DFT results

formula & system & theory & remark & reaction energy from the separated reactants to the adsorbed products [eV] & overall energy change of reaction from isolated reactants to isolated products [eV] \\
\hline
clean W(110) surface & reaction [S]* + MoO2Cl2 → Cl* + [S]MoO2Cl* at a full inhibitor layer of butanethiol (bound by BuSH → C4H9* + S* + ½ H2; 2.7 per nm²), A = 1.48 nm² per cell & r2SCAN+rVV10 & not checked against measurements & -0.72 & 3.70 \\